DFT results

Crystal, System, Theory, Remark, Shortest nonbonded distance from adsorbate Ga to surface F [Å]
"GaMe3 adsorbed on TiN(111), with a full layer of F in the places of the next N", "coverage 1.08 per nm², intact", r²SCAN+rVV10, an idealized termination, 2.62